| Compound | System | Theory | Intramolecular O-C bond length [Å] | Largest shift in position of a sheet atom [Å] | Total magnetic moment μ_tot (spin contribution) [μ_B] |
|---|---|---|---|---|---|
| one CO molecule on suspended single-layer hexagonal BN containing an 16-atom vacancy of four rings fused as in pyrene, with 10 edge atoms each passivated by a single H | in the vdW physisorption well on the side called upper, the two sides of the relaxed defect not being equivalent | r2SCAN+rVV10 | 1.135 | 0.53 | 0.00 |